Crystal & Symmetry & Case & Method & Remark & Atomic volume [Å³/atom] \\
\hline
Ba2AuAg3Ge4 & P-4m2 & at 1.5 GPa & PBEsol & - & 21.9 \\
CaMn$_{2}$Bi$_{2}$ & P$\bar{3}$m1 & - & PBEsol & not the ground state; doubtful & 26.5 \\
Ag2ZnSiS2Te2 & C2 & - & PBEsol & - & 24.0 \\
CS2 & P42/mnm & at 6 GPa & r²SCAN+rVV10 & - & 18.9 \\